We ran harmonic transition-state theory on rev-vdW-DF2 on the surface reaction CH3CO_ads → CH3C_ads + O_ads on single-crystal Ru(10-11) (remark: this method missed its lab check on barriers) and found that its log10 of the forward rate constant in s⁻¹ at 200 °C is 7.7, its log10 of the forward rate constant in s⁻¹ at 300 °C is 8.6, its log10 of the forward rate constant in s⁻¹ at 400 °C is 9.3 and its log10 kb (s⁻¹ per site, unit coverages) at 300 °C is -2.5.

When the aqueous cleavage of the Ge-Si bond of Ge(SiH3)3-SiH3 (a cluster model of SiGe) by HF (3 further explicit waters, etchant at 1 mol/L, direct path with no adduct) is calculated with ωB97M-V/SMD//B3LYP-D4 (remark: this method missed its lab check; ωB97M-V's barriers for Ge and SiGe are far above those from measured etch rates), the maximum Gibbs energy rise from the reactants or any minimum to a later transition state at 25 °C is 202.8 kJ/mol, the log10 of the per-bond transition state theory rate in s⁻¹ at 25 °C in 1 M etchant is -22.7 and the decimal logarithm of the second-order Eyring rate coefficient per bond in dm³ mol⁻¹ s⁻¹ at 25 °C and infinite dilution is -22.7.

We ran optB88-vdW//PBE0-D3(BJ) on the gas-phase reaction cyclo[C(CH2CH3)CH2CH2CHCHCH] → cyclo[C(CHCH3)CH2CHCHCHCH] + H2 (remark: not checked against measurements) and found that its enthalpy change for the reaction at 298 K is 80.9 kJ/mol.

We ran DFT-r2SCAN on Ru substituting for Al at the Σ5 (310)[001] symmetric tilt grain boundary in NiAl with the CsCl structure (replacing Al at the most open boundary site, coverage of one solute atom per 0.78 nm²) (remark: not checked against measurements) and found that its solute segregation energy, referenced to a substitutional site in bulk NiAl (negative values favour segregation) is -0.52 eV.

We ran DFT-r2SCAN on diffusion of interstitial H in zirconium disilicide (Cmcm, orthorhombic) (highest saddle point for diffusion in the (010) plane, H coordinated by 2 Si and 1 Zr) and found that its QTAIM atomic charge q(H) is -0.66 e and its volume of the H atom's Bader basin is 5.1 Å^3.

We ran DFT-r2SCAN on wurtzite Al0.75Sc0.25N with hafnium substituted on 6.25% of cation sites and a compensating cation-vacancy concentration of 2.08% of cation sites ((0001) thin film under +1% biaxial strain, one quasirandom Al32Sc12Hf3N48 supercell) (remark: not checked against measurements) and found that its longitudinal acoustic velocity along c (open circuit) is 8.20 km s⁻¹.

We ran PBE0-D3(BJ)//ωB97X-D3(BJ) on gaseous SiFI (name: fluoroiodosilylene) (remark: not checked against measurements) and found that its EA_vert is 1.03 eV, its EA (adiabatic) is 1.28 eV and its vertical detachment energy (VDE) of the anion is 1.44 eV.

We ran harmonic transition-state theory on optB88-vdW//rev-vdW-DF2 on the reaction between adsorbed cyclopentadienyl and an adsorbed oxygen atom on rhodium (211) giving cyclo[CCHCHCHCH] and OH (both adsorbed) (remark: the same calculation in rev-vdW-DF2 missed its lab check on barriers) and found that its log10 of the forward rate constant in s⁻¹ at 200 °C, per site at unit coverages is 0.2, its log10 of the forward rate constant in s⁻¹ at 300 °C, per site at unit coverages is 2.4, its log10 of the forward rate constant in s⁻¹ at 400 °C, per site at unit coverages is 4.0 and its log10 kb (s⁻¹ per site, unit coverages) at 300 °C is 2.8.